First-principles data

HSE06 on r2SCAN geometries gives a Zn atom (bonded to 4 O; 3.16 Å from the defect) at interstitial H (charge -1; as a hydroxyl; nearest metals Zn at 2.5 Å, Zn at 2.5 Å, Zn at 2.7 Å, Zn at 3.2 Å and Zn at 3.6 Å) in low-density non-crystalline InGaZnO4 (mass density 5.53 g/cm³) (remark: such values missed their lab check; a learned potential made the glass; it may ionize in a larger cell; metals trap two of the electrons, and in HSE06 such forms are almost never as stable as charge +1; includes a lasting rearrangement of the glass) a C_Q(⁶⁷Zn) of -30.7 MHz.